Calculated properties

At the DFT-LDA level, Si4C3Ge (R3m, #160) shows a density of states within about 0.2 eV of the Fermi level of 0.229 states/eV per atom.

According to DFT (PBE), SrHgPBr (Pmm2, #25) (-1% [001] uniaxial strain) has a longest distance from Sr to its first shell of neighbours of 3.228 Å.

At the r2SCAN meta-GGA level, cubic SrTiO3 (at a pressure of 4 GPa) shows a lowest optical phonon at the zone centre (negative if imaginary) of 112.2 cm⁻¹.

At the r2SCAN+D3(BJ)-ATM level, Nb3WO8 (C2/m, #12) (ε_biax = -0.75% in the (001) plane) shows a density of states within about 0.4 eV of the Fermi level of 0.416 states/eV per atom.

At the DFT-LDA level, cubic WO3 (ε_biax = +2.4% in the (001) plane) shows a calculated smallest direct gap of 1.515 eV. Experiment gives unstrained WO3 (P21/c) a smallest direct gap of 3.5 eV (direct optical gap, photoelectrochemical).

According to DFT-LDA, MnCoS (F-43m, #216) has a lowest optical phonon at the zone centre (negative if imaginary) of 228.6 cm⁻¹.

At the DFT (PBE) level, LaFe3In6 (Pmmn, #59) shows a magnetic moment of 0.23 μB per atom.

According to PET-MAD-S 1.6 (machine-learned potential), InAl2P2Sb (P3m1, #156) has a lowest optical phonon at the zone centre (negative if imaginary) of 42.53 cm⁻¹.